{"compound": "In9Mo2Nb", "space_group": "Fmmm", "method": "PET-OMat-S (machine-learned potential)", "isotropic aggregate VS [km/s]": 1.986, "Debye characteristic temperature from elastic data [K]": 240.3}
{"compound": "Mg2Nb2O7", "space_group": "C2/m", "method": "GGA-PBEsol", "isotropic aggregate VS [km/s]": 2.923, "Debye characteristic temperature from elastic data [K]": 411.7}
{"compound": "KHg2InSe4", "space_group": "I222", "method": "GGA-PBEsol", "isotropic aggregate VS [km/s]": 1.238, "Debye characteristic temperature from elastic data [K]": 132.3}
{"compound": "NbRhCo3Ni", "space_group": "R3m", "method": "PET-OMat-S (machine-learned potential)", "isotropic aggregate VS [km/s]": 3.115, "Debye characteristic temperature from elastic data [K]": 447.5}
{"compound": "NbNiTa", "space_group": "Ima2", "method": "HISS", "isotropic aggregate VS [km/s]": 2.683, "Debye characteristic temperature from elastic data [K]": 360.5}
{"compound": "scandium niobate", "space_group": "C2/m", "method": "GGA-PBEsol", "isotropic aggregate VS [km/s]": 3.542, "Debye characteristic temperature from elastic data [K]": 497.3}
{"compound": "Ni2PdO4", "space_group": "Cmmm", "method": "HSE", "remark": "not the ground state", "isotropic aggregate VS [km/s]": 3.394, "Debye characteristic temperature from elastic data [K]": 510.6}
{"compound": "Br2ClILi4", "space_group": "I-4", "method": "GGA-PBEsol", "isotropic aggregate VS [km/s]": 1.465, "Debye characteristic temperature from elastic data [K]": 168.0}
{"compound": "Rh9TiV2", "space_group": "P-3m1", "method": "MACE-MPA-0 (machine-learned potential)", "isotropic aggregate VS [km/s]": 3.577, "Debye characteristic temperature from elastic data [K]": 490.8}
{"compound": "AgKS2Zn", "space_group": "P2/c", "method": "GGA-PBEsol", "remark": "doubtful: it relaxed to a cell whose proportions differ from the given one's by over 8%", "isotropic aggregate VS [km/s]": 1.161, "Debye characteristic temperature from elastic data [K]": 136.4}
{"compound": "Sr2AgHg", "space_group": "Amm2", "method": "rev-vdW-DF2", "isotropic aggregate VS [km/s]": 1.376, "Debye characteristic temperature from elastic data [K]": 143.8}
{"compound": "AuSiTiZn", "space_group": "Pmmm", "method": "HSE", "isotropic aggregate VS [km/s]": 2.515, "Debye characteristic temperature from elastic data [K]": 338.0}
{"compound": "CSi6Sn3", "space_group": "Imm2", "method": "r²SCAN", "isotropic aggregate VS [km/s]": 3.417, "Debye characteristic temperature from elastic data [K]": 404.7}
{"compound": "In2Ga3P3Te2Se", "space_group": "Pmm2", "method": "MACE-MPA-0 (machine-learned potential)", "isotropic aggregate VS [km/s]": 2.020, "Debye characteristic temperature from elastic data [K]": 225.6}
{"compound": "AlTa2Zn", "space_group": "Amm2", "method": "HSEsol", "isotropic aggregate VS [km/s]": 2.462, "Debye characteristic temperature from elastic data [K]": 325.9}
{"compound": "Ag3LiRu2Sc6", "space_group": "I4mm", "method": "PET-OMat-S (machine-learned potential)", "isotropic aggregate VS [km/s]": 2.425, "Debye characteristic temperature from elastic data [K]": 302.3}
{"compound": "PbNb2O6", "space_group": "C2/m", "method": "GGA-PBEsol", "isotropic aggregate VS [km/s]": 2.670, "Debye characteristic temperature from elastic data [K]": 362.6}
{"compound": "LaAlSeS", "space_group": "Pm", "method": "GGA-PBEsol", "isotropic aggregate VS [km/s]": 2.797, "Debye characteristic temperature from elastic data [K]": 328.5}
{"compound": "zinc silicate", "space_group": "Pbam", "method": "GGA-PBEsol", "isotropic aggregate VS [km/s]": 3.510, "Debye characteristic temperature from elastic data [K]": 560.9, "experiment": "Zn2SiO4 (willemite, R-3): Debye temperature 815 K (298 K, calorimetric, effective value from heat capacity at room temperature)"}
{"compound": "InAl2NP2", "space_group": "Imm2", "method": "GGA-PBEsol", "isotropic aggregate VS [km/s]": 3.622, "Debye characteristic temperature from elastic data [K]": 457.5}
{"compound": "BaCo2Sb2", "space_group": "I4/mmm", "method": "GGA-PBEsol", "isotropic aggregate VS [km/s]": 2.052, "Debye characteristic temperature from elastic data [K]": 243.6}
{"compound": "O7Si2SnTi", "space_group": "C2", "method": "GGA-PBEsol", "isotropic aggregate VS [km/s]": 4.009, "Debye characteristic temperature from elastic data [K]": 584.6}
{"compound": "Ca3Pt6Sc2Y", "space_group": "C2", "method": "SevenNet-l3i5 (machine-learned potential)", "isotropic aggregate VS [km/s]": 1.615, "Debye characteristic temperature from elastic data [K]": 195.1}
{"compound": "Br4I2InTlZn", "space_group": "C2", "method": "GGA-PBEsol", "isotropic aggregate VS [km/s]": 1.104, "Debye characteristic temperature from elastic data [K]": 113.8}